Computed values

HfPt₂Se₅Te (space group P3m1, No. 156), -1.6% (0001) biaxial strain / rev-vdW-DF2 / calculated smallest direct gap 0.776 eV